Simulation summary

formula & symmetry & functional & theoretical band gap [eV] \\
\hline
Cd1 Cl8 Li6 & Fm-3m, #225 & HSE06 hybrid DFT & 5.67 \\